Calculated properties

Within DFT (PBEsol), the (11-20) surface of HgCdSTe (space group P3m1) (8.7 Å film) is found to have a calculated electronic band gap of 1.2 eV.

Within GFN1-xTB (tight binding), bismuth on the niobium site (BiNb) (site 1 of 2) in MoWNb<sub>2</sub>S<sub>8</sub> (space group Pmm2) (Bi doping level: 12.5%) (remark: doubtful: it relaxed to a cell whose proportions differ from the given one's by over 8%) is found to have an electronic density of states near the Fermi level (within about 0.4 eV) of 0.517 states/eV per atom.

Within DFT (PBE), Hf2ZrTiO8 (space group P-42m) is found to have an atomic volume of 11 Å3/atom.

Within r2SCAN meta-GGA, a neutral Al-on-Pt antisite in LiPtAl2 (space group Fm-3m) (32-atom cell, from the pure elements) (remark: doubtful) is found to have a defect formation energy of 3.6 eV.